{"compound": "BrTeY", "space_group": "Pmmn, no. 59", "system": "-1% biaxial strain in the (001) plane", "method": "DFT (LDA)", "lowest optical phonon at the zone centre (negative if imaginary) [cm⁻¹]": 49.67}
{"compound": "zinc-blende beryllium selenide", "system": "-2.4% biaxial strain in the (111) plane", "method": "hybrid DFT (HSE06)", "lowest optical phonon at the zone centre (negative if imaginary) [cm⁻¹]": 525.5}
{"compound": "Sn2AsSe", "space_group": "R-3m", "method": "DFT (LDA)", "density of states within about 0.2 eV of the Fermi level [states/eV per atom]": 0.566, "mean Fermi velocity [10⁵ m/s]": 6.814}
{"compound": "MgY2Li", "space_group": "P4mm", "method": "DFT-PBEsol", "remark": "without LO-TO splitting", "top optical phonon [cm⁻¹]": 309}
{"compound": "Cu3As2O8", "space_group": "P-1", "method": "r²SCAN+rVV10", "remark": "not the ground state; doubtful: it includes the strain energy of another functional's geometry", "energy of formation [eV per atom]": -1.12, "lab value": "Cu3As2O8 (P21/c): formation enthalpy -1522.6 kJ/mol (298 K)"}
{"compound": "CdTaTi2", "space_group": "Fm-3m, no. 225", "method": "DFT (r2SCAN)", "volume [Å³ per atom]": 17.6}
{"compound": "Ag2Mg6Pd", "space_group": "P-3m1, no. 164", "system": "on the lattice of Mg6Rh2Pd", "method": "DFT-PBEsol", "density of states within about 0.2 eV of the Fermi level [states/eV per atom]": 0.281}
{"compound": "FeNSc3", "space_group": "Pm-3m, no. 221", "method": "DFT (r2SCAN)", "lowest optical phonon at the zone centre (negative if imaginary) [cm⁻¹]": 129.6}
{"compound": "ordered Sc0.5In0.25Ga0.25N", "space_group": "R-3m, no. 166", "method": "PET-OMat-S+D3(BJ) (machine-learned potential)", "volume [Å³ per atom]": 11.2}
{"compound": "rock-salt calcium oxide", "space_group": "Fm-3m, no. 225", "system": "-2% biaxial strain in the (110) plane", "method": "PBEsol0", "theoretical smallest direct gap [eV]": 6.272, "energy relative to the unstrained cell [meV/atom]": 9.414, "mean in-plane stress, positive in tension [GPa]": -5.591, "lab value": "unstrained CaO (NaCl type, Fm-3m): smallest direct gap 6.88 eV (single crystal, 2 K, direct gap at X point)"}
{"compound": "ordered Al0.5Ga0.5N", "space_group": "Pmc21, no. 26", "method": "DD-RSH-CAM", "theoretical band gap [eV]": 5.09}
{"compound": "Ge4Pb3", "space_group": "R-3m, no. 166", "method": "PET-OMAD-S (machine-learned potential)", "shear modulus (Hill average) [GPa]": 17.01, "Young's modulus (Hill average) [GPa]": 44.96, "elastic constant C11 [GPa]": 68.16, "elastic constant C12 [GPa]": 31.23, "elastic constant C13 [GPa]": 26.03, "elastic constant C33 [GPa]": 75.50}
{"compound": "Mg4NiRh3", "space_group": "R-3m, no. 166", "method": "BEEF-vdW", "volume [Å³ per atom]": 15.2}
{"compound": "AlGaMgS2SeTe", "space_group": "P1, no. 1", "method": "DFT-PBEsol", "volume [Å³ per atom]": 24.9}
{"compound": "AlF6Li2", "space_group": "P-3m1, no. 164", "method": "hybrid DFT (HSE06)", "volume [Å³ per atom]": 18.7}
{"compound": "Nb3ZrTi2N6", "space_group": "P4/mmm", "method": "PET-OMat-S (machine-learned potential)", "bulk modulus [GPa]": 259}